compound, symmetry, case, functional, result
Sr₂IrTaO₆, "C2/m, #12", valence-band holes, r2SCAN with spin–orbit coupling, max. power factor/τ (T = 300 K) 20 ×10¹⁰ W/(m K² s); max. power factor/τ (T = 600 K) 33 ×10¹⁰ W/(m K² s); max. power factor/τ (T = 900 K) 38 ×10¹⁰ W/(m K² s)
ScTaO₄ (scandium orthotantalate), "Pnc2, #30", conduction electrons, HSE06 with spin–orbit coupling, max. power factor/τ (T = 300 K) 7.9 ×10¹⁰ W/(m K² s); max. power factor/τ (T = 600 K) 23 ×10¹⁰ W/(m K² s); max. power factor/τ (T = 900 K) 35 ×10¹⁰ W/(m K² s)
MnAsO₄ (manganese(III) arsenate), "P2₁/c, #14", T = 300 K, r2SCAN+U, frequency ω at which the normalized cumulative κL of 100 nm grains reaches 50% 90 cm^-1; frequency ω at which the normalized cumulative κL of 100 nm grains reaches 90% 315 cm^-1
FrNiCoF6, Imma, at 300 K, r2SCAN+U, frequency ω at which the normalized cumulative κL of 100 nm grains reaches 50% 91 cm^-1; frequency ω at which the normalized cumulative κL of 100 nm grains reaches 90% 312 cm^-1